single Pb adatom on the Au(100) surface / r2SCAN+rVV10 / shortest distance to an Au atom at the transition state of the lowest-barrier hop: 2.68 Å / height h at the TS of the most favorable hop, above the top atom of the clean surface: 2.10 Å / Bader charge at the saddle point for the most favorable hop: 0.70 e / abs(μ_spin) on the adatom (Hirshfeld, easiest-hop saddle): 0.00 μB